Calculated properties

SevenNet-0 (machine-learned potential) gives a CuPt3Mn(001) slab (Cmcm, orthorhombic) (7.7 Å film) (remark: not the ground state) a surface formation energy of 1.45 J m-2.
PET-MAD-S 1.6 (machine-learned potential) gives an Ir4Sc5Mg(110) slab (P4/mmm, tetragonal) (6.6 Å film) a surface formation energy of 1.69 J m-2.
BEEF-vdW predicts that the (100) surface of Ti4Nb4Zn (I4/mmm) (14.0 Å film) (remark: doubtful: it includes the strain energy of another functional's geometry) has a surface formation energy of 2.16 J m-2.
MS1 predicts that an Al2HfSc4(0001) slab (R-3m, rhombohedral) (21.8 Å film) (remark: doubtful: it includes the strain energy of another functional's geometry) has a surface formation energy of 1.21 J m-2.
HSE gives a Zn2Cu2MgSr(11-20) slab (P-3m1, trigonal) (4.3 Å film) (remark: doubtful: it includes the strain energy of another functional's geometry) a surface formation energy of 0.89 J m-2.
GGA-PBEsol predicts that a VCrRbCl6(11-20) slab (P312, trigonal) (9.3 Å film) has a surface formation energy of 0.30 J m-2.
GGA-PBEsol predicts that an eta-Ni3Ti(0001) slab (14.4 Å film) has a surface formation energy of 2.44 J m-2.
GGA-PBEsol gives an ordered Mg0.2Cd0.4Hg0.4Te(100) slab (Imm2, orthorhombic) (9.2 Å film) a surface formation energy of 0.24 J m-2.
r²SCAN predicts that a ScYLa2(11-20) slab (R3m, rhombohedral) (7.0 Å film) has a surface formation energy of 0.90 J m-2.
EAM (force field) predicts that an Al2CuNi(11-20) slab (R3m, rhombohedral) (6.8 Å film) has a surface formation energy of 1.35 J m-2.
r²SCAN+SOC gives an InRh5Ta4(101) slab (P4/mmm, tetragonal) (8.5 Å film) (remark: doubtful: it includes the strain energy of another functional's geometry) a surface formation energy of 2.57 J m-2.
r²SCAN predicts that the (010) surface of Pb2CdS2Se (P1) (8.4 Å film) has a surface formation energy of 0.28 J m-2.
r²SCAN gives an IrRb4O4(010) slab (C2/m, monoclinic) (12.9 Å film) (remark: doubtful: two programs disagree under PBEsol) a surface formation energy of 0.62 J m-2.
LDA predicts that a ScLa2Ge2(100) slab (P4/mbm, tetragonal) (14.9 Å film) (remark: doubtful: it includes the strain energy of another functional's geometry) has a surface formation energy of 1.42 J m-2.
r²SCAN predicts that the (110) surface of VRh2Ga (P4/mmm) (5.9 Å film) has a surface formation energy of 2.15 J m-2.
vdW-DF3-opt1 gives the (100) surface of LaNiAgSi2 (P4/nmm) (6.3 Å film) (remark: doubtful: it includes the strain energy of another functional's geometry) a surface formation energy of 1.62 J m-2.
EAM (force field) gives a Pt5Ta(010) slab (Cmmm, orthorhombic) (5.9 Å film) a surface formation energy of 1.85 J m-2.
GGA-PBEsol gives a (110) slab of LiCN (lithium cyanide) (Pnma, orthorhombic) (10.1 Å film) a surface formation energy of 0.22 J m-2.
r²SCAN gives an Ag4Au5Ge(101) slab (P4/mmm, tetragonal) (5.7 Å film) a surface formation energy of 0.81 J m-2.
GGA-PBEsol predicts that an Ir2TaYSb2(010) slab (Pmn21, orthorhombic) (9.0 Å film) has a surface formation energy of 1.42 J m-2.
SCAN+rVV10 gives a Cu3Ag4(001) slab (C2/m, monoclinic) (22.6 Å film) (remark: doubtful: it includes the strain energy of another functional's geometry) a surface formation energy of 1.30 J m-2.
HSE predicts that a Ni2PdCo(11-20) slab (R3m, rhombohedral) (6.4 Å film) (remark: doubtful: it includes the strain energy of another functional's geometry) has a surface formation energy of 1.23 J m-2.
r²SCAN+SOC gives an Al6RuSi2(10-10) slab (P-62m, hexagonal) (17.5 Å film) a surface formation energy of 0.81 J m-2.
PET-OMat-S (machine-learned potential) gives an ordered ScAs0.5Sb0.5(110) slab (P4/mmm, tetragonal) (14.0 Å film) a surface formation energy of 0.50 J m-2.
r²SCAN+D3(BJ) gives the (11-20) surface of CdGaSbTe (R3m) (6.6 Å film) (remark: doubtful: it includes the strain energy of another functional's geometry) a surface formation energy of 0.51 J m-2.
MACE-MPA-0 (machine-learned potential) gives the (010) surface of CaIrO4 (P21/c) (10.3 Å film) a surface formation energy of 0.74 J m-2.
PET-OMat-S (machine-learned potential) gives a Rh3MnSc2(11-20) slab (P-3m1, trigonal) (8.8 Å film) a surface formation energy of 1.64 J m-2.
r²SCAN gives an In4ZnCa5(110) slab (P4/mmm, tetragonal) (8.0 Å film) (remark: doubtful: the cells may differ in a second way, such as a distortion that only some of them made, so their differences needn't come from the stated change) a surface formation energy of 0.73 J m-2.
HSEsol predicts that a Zn2La3Sr(101) slab (P4/mmm, tetragonal) (7.2 Å film) (remark: doubtful: it includes the strain energy of another functional's geometry) has a surface formation energy of 0.85 J m-2.
LDA gives an Al2CuAg2(0001) slab (R-3m, rhombohedral) (10.7 Å film) (remark: doubtful: it includes the strain energy of another functional's geometry) a surface formation energy of 1.20 J m-2.
r²SCAN gives a WTa2B2(100) slab (P4/mbm, tetragonal) (18.2 Å film) a surface formation energy of 3.92 J m-2.
PET-OMat-S (machine-learned potential) gives the (110) surface of MnGa2O4 (C2/m) (11.5 Å film) (remark: not the ground state) a surface formation energy of 0.80 J m-2.